## the reaction HCHO* → HCO* + H* on Rh(111) precovered with 9.9 CO per nm², 1.01 nm² cell
RPBE//rev-vdW-DF2 results
remark: the barrier may be too high, as the path starts above the reactants' lowest state; any barrier to entering the layer is left out
saddle-point energy with respect to the gaseous reactant: 1.01 eV

## the reaction Mo(PhEt)2* → Mo(cyclo[C(CHCH3)CHCHCHCHCH])(PhEt)* + H* on Mo(110) precovered with 9.1 CO per nm², 1.75 nm² cell, PhEt: ethylbenzene
optB88-vdW//rev-vdW-DF2 results
remark: the same calculation in rev-vdW-DF2 missed its lab check on clean surfaces' barriers; any barrier to entering the layer is left out
saddle-point energy with respect to the gaseous reactant: -1.33 eV

## the reaction Ru(CH2CHCHCH2)(PhEt)* → Ru(cyclo[C(CH2CH2)CHCHCHCHCH])(CH2CHCHCH2)* + H* on Ru(10-15) precovered with 1.2 PhEt per nm², 1.69 nm² cell, PhEt: ethylbenzene
r2SCAN+rVV10//rev-vdW-DF2 results
remark: the same calculation in rev-vdW-DF2 missed its lab check on clean surfaces' barriers; the barrier may be too high, as the path starts above the reactants' lowest state
saddle-point energy with respect to the gaseous reactant: -4.56 eV